Simulation summary

formula	symmetry	case	theory	result
intermetallic Au3Pd4Sn2	#164	-	SCAN	cell volume per atom 20 A^3/atom
rutile O2V	-	uniaxially strained by -3.6% along [001]	PBE	strain averaged over the two transverse directions 1.026 %